DFT results

[DFT-r2SCAN] Hf3TiP4, (11-20)-oriented film, ~7 Å thick: density of states within about 0.2 eV of the Fermi level = 0.572 states/eV per atom
[DFT-r2SCAN] MnFe3Co, (010)-oriented film, approximately 8 Å thick, indexed in the unit cell of the ordered structure: density of states within about 0.2 eV of the Fermi level = 0.678 states/eV per atom, spin polarisation near the Fermi level = -57.31 %, largest spin moment on one atom = 3.752 μB
[HISS] Y4AlCl5 (space group No. 12): density of states within about 0.2 eV of the Fermi level = 0.178 states/eV per atom
[DFT-HSE06] Ti3WRu2(110) slab (space group No. 123), 4.3 Å thick layer: density of states within about 0.2 eV of the Fermi level = 0.649 states/eV per atom
[WC] Sc2Pt5Zn(100) slab (space group No. 55), 11.1 Å thick layer: density of states within about 0.2 eV of the Fermi level = 0.329 states/eV per atom
[TM] Ti2Ge(001) slab (space group No. 139), 7.1 Å thick layer: density of states within about 0.2 eV of the Fermi level = 1.460 states/eV per atom
[DFT-r2SCAN] Bi3Te2Se2 (space group No. 12): density of states within about 0.2 eV of the Fermi level = 0.360 states/eV per atom
[DFT-HSE06] RuWO5(100) slab (space group No. 51), 9.6 Å thick layer: density of states within about 0.2 eV of the Fermi level = 0.192 states/eV per atom
[DFT-HSE06] LaNiGe3 (space group No. 107): density of states within about 0.2 eV of the Fermi level = 0.193 states/eV per atom
[vdW-DF-cx] MgPtAs (space group F-43m): density of states within about 0.2 eV of the Fermi level = 0.429 states/eV per atom, mean Fermi velocity = 7.058 10⁵ m/s
[DFT-PBEsol] ZrNi5B2(010) slab (space group No. 71), 15.2 Å thick layer: density of states within about 0.2 eV of the Fermi level = 0.494 states/eV per atom
[DFT-HSE06] NbMoN(110) slab (space group No. 129), 8.7 Å thick layer: density of states within about 0.2 eV of the Fermi level = 0.331 states/eV per atom
[OFR2] Ir5Pt (space group Cmmm): density of states within about 0.2 eV of the Fermi level = 1.026 states/eV per atom
[DFT-r2SCAN] Ni2SnSb (space group No. 59): density of states within about 0.2 eV of the Fermi level = 0.495 states/eV per atom
[DFT-HSE06] PdNiGe (space group No. 189): density of states within about 0.2 eV of the Fermi level = 0.205 states/eV per atom
[r2SCAN+rVV10] K3Sb2 (space group C2/c): density of states within about 0.2 eV of the Fermi level = 0.757 states/eV per atom